Simulation summary

| formula | symmetry | functional | result |
|---|---|---|---|
| HoTi2Ga4 intermetallic | I4/mmm | DFT (r2SCAN) | Ho 5d projected DOS at the Fermi level (states/eV per Ho atom) 0.44; Ti 3d projected DOS at the Fermi level (states/eV per Ti atom) 1.06; Ga 4s projected DOS at the Fermi level (states/eV per Ga atom) 0.018; Ga 4p projected DOS at the Fermi level (states/eV per Ga atom) 0.19 |
| lanthanum scandium arsenide (LaScAs) | P4/nmm | r2SCAN+rVV10 | La 5d projected DOS at the Fermi level (states/eV per La atom) 0.32; La 4f projected DOS at the Fermi level (states/eV per La atom) 0.066; Sc 3d projected DOS at the Fermi level (states/eV per Sc atom) 0.76; As 4s projected DOS at the Fermi level (states/eV per As atom) 0.011; As 4p projected DOS at the Fermi level (states/eV per As atom) 0.066 |
| Ba3Al2Ge2 | Immm | DFT (r2SCAN) | Ba 5d projected DOS at the Fermi level (states/eV per Ba atom) 0.55; Al 3p projected DOS at the Fermi level (states/eV per Al atom) 0.25; Ge 4s projected DOS at the Fermi level (states/eV per Ge atom) 0.007; Ge 4p projected DOS at the Fermi level (states/eV per Ge atom) 0.14 |
| LaPdCuSn2 intermetallic | P2_1/m | DFT (r2SCAN) | La 5d projected DOS at the Fermi level (states/eV per La atom) 0.66; La 4f projected DOS at the Fermi level (states/eV per La atom) 0.11; Pd 4d projected DOS at the Fermi level (states/eV per Pd atom) 0.22; Cu 3d projected DOS at the Fermi level (states/eV per Cu atom) 0.11; Sn 5s projected DOS at the Fermi level (states/eV per Sn atom) 0.052; Sn 5p projected DOS at the Fermi level (states/eV per Sn atom) 0.39 |
| tantalum iron silicide (TaFeSi) | Cmcm | DFT (r2SCAN) | Ta 5d projected DOS at the Fermi level (states/eV per Ta atom) 0.51; Fe 3d projected DOS at the Fermi level (states/eV per Fe atom) 0.72; Si 3p projected DOS at the Fermi level (states/eV per Si atom) 0.10 |
| lanthanum rhodium iridium phosphide (La2Rh3IrP4) | P-4m2 | DFT (r2SCAN) | La 5d projected DOS at the Fermi level (states/eV per La atom) 0.48; La 4f projected DOS at the Fermi level (states/eV per La atom) 0.093; Rh 4d projected DOS at the Fermi level (states/eV per Rh atom) 0.48; Ir 5d projected DOS at the Fermi level (states/eV per Ir atom) 0.85; P 3p projected DOS at the Fermi level (states/eV per P atom) 0.26 |
| Y4Rh7Sb6 | Im-3m | DFT (r2SCAN) | Y 4d projected DOS at the Fermi level (states/eV per Y atom) 0.39; Rh 4d projected DOS at the Fermi level (states/eV per Rh atom) 0.62; Sb 5s projected DOS at the Fermi level (states/eV per Sb atom) 0.049; Sb 5p projected DOS at the Fermi level (states/eV per Sb atom) 0.25 |
| HfNiGa | P-62m | DFT (r2SCAN) | Hf 5d projected DOS at the Fermi level (states/eV per Hf atom) 0.32; Ni 3d projected DOS at the Fermi level (states/eV per Ni atom) 0.22; Ga 4s projected DOS at the Fermi level (states/eV per Ga atom) 0.012; Ga 4p projected DOS at the Fermi level (states/eV per Ga atom) 0.11 |
| manganese gallium nitride (Mn6Ga2N) | P4/mmm | DFT (r2SCAN) | Mn 3d projected DOS at the Fermi level (states/eV per Mn atom) 0.65; Ga 4s projected DOS at the Fermi level (states/eV per Ga atom) 0.041; Ga 4p projected DOS at the Fermi level (states/eV per Ga atom) 0.37; N 2p projected DOS at the Fermi level (states/eV per N atom) 0.095 |
| MnPd2Au9 intermetallic | P4/mmm | DFT (r2SCAN) | Mn 3d projected DOS at the Fermi level (states/eV per Mn atom) 0.23; Pd 4d projected DOS at the Fermi level (states/eV per Pd atom) 0.22; Au 5d projected DOS at the Fermi level (states/eV per Au atom) 0.11 |
| ScMgRh intermetallic | Pnma | DFT (r2SCAN) | Sc 3d projected DOS at the Fermi level (states/eV per Sc atom) 0.73; Rh 4d projected DOS at the Fermi level (states/eV per Rh atom) 0.25 |
| CaLaMgZn | F-43m | DFT (r2SCAN) | Ca 3d projected DOS at the Fermi level (states/eV per Ca atom) 0.58; La 5d projected DOS at the Fermi level (states/eV per La atom) 1.42; La 4f projected DOS at the Fermi level (states/eV per La atom) 0.19; Zn 3d projected DOS at the Fermi level (states/eV per Zn atom) 0.010 |
| ScNi7 intermetallic | P-6m2 | DFT (r2SCAN) | Sc 3d projected DOS at the Fermi level (states/eV per Sc atom) 0.18; Ni 3d projected DOS at the Fermi level (states/eV per Ni atom) 1.38 |
| Hf2ZrIr2CuAl3 | Amm2 | DFT (r2SCAN) | Hf 5d projected DOS at the Fermi level (states/eV per Hf atom) 0.28; Zr 4d projected DOS at the Fermi level (states/eV per Zr atom) 0.34; Ir 5d projected DOS at the Fermi level (states/eV per Ir atom) 0.34; Cu 3d projected DOS at the Fermi level (states/eV per Cu atom) 0.041; Al 3p projected DOS at the Fermi level (states/eV per Al atom) 0.12 |
| barium rhodium arsenide (Ba2Rh5As4) | Fmmm | DFT (r2SCAN) | Ba 5d projected DOS at the Fermi level (states/eV per Ba atom) 0.26; Rh 4d projected DOS at the Fermi level (states/eV per Rh atom) 0.61; As 4s projected DOS at the Fermi level (states/eV per As atom) 0.027; As 4p projected DOS at the Fermi level (states/eV per As atom) 0.39 |
| Pd8Ge2As | Immm | DFT (r2SCAN) | Pd 4d projected DOS at the Fermi level (states/eV per Pd atom) 0.25; Ge 4s projected DOS at the Fermi level (states/eV per Ge atom) 0.056; Ge 4p projected DOS at the Fermi level (states/eV per Ge atom) 0.24; As 4s projected DOS at the Fermi level (states/eV per As atom) 0.059; As 4p projected DOS at the Fermi level (states/eV per As atom) 0.54 |